DFT results

Calculations on Y₂Nb₄Ga₃C₃ [C2/c, monoclinic] with r2SCAN yield a product of resistivity and electron mean free path along the least favourable axis of 37.7 ×10⁻¹⁶ Ω m² and a current spin polarization of 8 %.
With r2SCAN, we obtain for VMnIr₆ [P4/mmm, tetragonal] a product of resistivity and electron mean free path along the least favourable axis of 10.5 ×10⁻¹⁶ Ω m² and a current spin polarization of 10 %.
Calculations on Ca₃LaZn₈ [R3m, rhombohedral] with r2SCAN yield a product of resistivity and electron mean free path along the least favourable axis of 19.2 ×10⁻¹⁶ Ω m².
With r2SCAN, we obtain for CrB-type vanadium monoboride [Cmcm, orthorhombic] a product of resistivity and electron mean free path along the least favourable axis of 17.9 ×10⁻¹⁶ Ω m².
With r2SCAN, we obtain for Th2CoNi [P21/m] a product of resistivity and electron mean free path along the least favourable axis of 17.9 ×10⁻¹⁶ Ω m².
With r2SCAN, we obtain for HfV2 [I4/mmm] a product of resistivity and electron mean free path along the least favourable axis of 16.0 ×10⁻¹⁶ Ω m².
Calculations on Y₂Al₃ [Immm, orthorhombic] with r2SCAN yield a product of resistivity and electron mean free path along the least favourable axis of 33.7 ×10⁻¹⁶ Ω m² and a current spin polarization of -7 %.
Calculations on MgIr6Ga5 [Cmmm] with r2SCAN yield a product of resistivity and electron mean free path along the least favourable axis of 25.0 ×10⁻¹⁶ Ω m².
With r2SCAN, we obtain for Y₃ScIn₁₂ [P4/mmm, tetragonal] a product of resistivity and electron mean free path along the least favourable axis of 12.7 ×10⁻¹⁶ Ω m².
Calculations on ScPdAu [Cmcm, orthorhombic] with r2SCAN yield a product of resistivity and electron mean free path along the least favourable axis of 13.9 ×10⁻¹⁶ Ω m².
Calculations on La2AgGa3 [Fmmm] with r2SCAN yield a product of resistivity and electron mean free path along the least favourable axis of 32.8 ×10⁻¹⁶ Ω m².
Calculations on ScHf₇Zr₂ [Cmmm, orthorhombic] with r2SCAN yield a product of resistivity and electron mean free path along the least favourable axis of 19.6 ×10⁻¹⁶ Ω m².
With r2SCAN, we obtain for SrLaGaGe [Amm2, orthorhombic] a product of resistivity and electron mean free path along the least favourable axis of 73.7 ×10⁻¹⁶ Ω m².
Calculations on Ba₂PtAuIn₄ [Amm2, orthorhombic] with r2SCAN yield a product of resistivity and electron mean free path along the least favourable axis of 26.2 ×10⁻¹⁶ Ω m².
Calculations on CaPdBi [Pnma, orthorhombic] with r2SCAN yield a product of resistivity and electron mean free path along the least favourable axis of 26.2 ×10⁻¹⁶ Ω m².
Calculations on Ag₃Al₅ [Cm, monoclinic] with r2SCAN yield a product of resistivity and electron mean free path along the least favourable axis of 15.2 ×10⁻¹⁶ Ω m².
With r2SCAN, we obtain for Y₂Fe₃Al₁₄ [P6₃/mmc, hexagonal] a product of resistivity and electron mean free path along the least favourable axis of 35.1 ×10⁻¹⁶ Ω m² and a current spin polarization of 0.0 %.
With r2SCAN, we obtain for Ni6GeSi [P4/mmm] a product of resistivity and electron mean free path along the least favourable axis of 13.3 ×10⁻¹⁶ Ω m².
With r2SCAN, we obtain for Sr₂Ag₃Zn₅ [P4̄m2, tetragonal] a product of resistivity and electron mean free path along the least favourable axis of 24.1 ×10⁻¹⁶ Ω m².
Calculations on Fe2MnAl [P4/mmm] with r2SCAN yield a product of resistivity and electron mean free path along the least favourable axis of 15.2 ×10⁻¹⁶ Ω m² and a current spin polarization of 24 %.
With r2SCAN, we obtain for Zr4C2SbTe [P-6m2] a product of resistivity and electron mean free path along the least favourable axis of 41.9 ×10⁻¹⁶ Ω m².
Calculations on DyAuGe [P6₃mc, hexagonal] with r2SCAN yield a product of resistivity and electron mean free path along the least favourable axis of 283 ×10⁻¹⁶ Ω m².
With r2SCAN, we obtain for Pt₄BiP [C2/m, monoclinic] a product of resistivity and electron mean free path along the least favourable axis of 28.6 ×10⁻¹⁶ Ω m².
Calculations on MgHfZr₂ [P4/mmm, tetragonal] with r2SCAN yield a product of resistivity and electron mean free path along the least favourable axis of 18.8 ×10⁻¹⁶ Ω m².
Calculations on Sc₂NiAu₃ [P4mm, tetragonal] with r2SCAN yield a product of resistivity and electron mean free path along the least favourable axis of 14.3 ×10⁻¹⁶ Ω m².
Calculations on MnFe₃Ga [P2₁/m, monoclinic] with r2SCAN yield a product of resistivity and electron mean free path along the least favourable axis of 14.4 ×10⁻¹⁶ Ω m² and a current spin polarization of 79 %.
Calculations on SrIn4Ga2 [Cmmm] with r2SCAN yield a product of resistivity and electron mean free path along the least favourable axis of 16.9 ×10⁻¹⁶ Ω m².
Calculations on AgIn₁₂Ga₆ [R3̄, rhombohedral] with r2SCAN yield a product of resistivity and electron mean free path along the least favourable axis of 17.2 ×10⁻¹⁶ Ω m².
With r2SCAN, we obtain for Ti₃AlO [Cmcm, orthorhombic] a product of resistivity and electron mean free path along the least favourable axis of 28.4 ×10⁻¹⁶ Ω m².
Calculations on Zr₃TiC₂Se₂ [P3m1, trigonal] with r2SCAN yield a product of resistivity and electron mean free path along the least favourable axis of 63.0 ×10⁻¹⁶ Ω m².
Calculations on La2ZnP [Cmcm] with r²SCAN+rVV10 yield a product of resistivity and electron mean free path along the least favourable axis of 120 ×10⁻¹⁶ Ω m² and a current spin polarization of -5 %.
Calculations on Y₅Co [C2/m, monoclinic] with r2SCAN yield a product of resistivity and electron mean free path along the least favourable axis of 96.1 ×10⁻¹⁶ Ω m².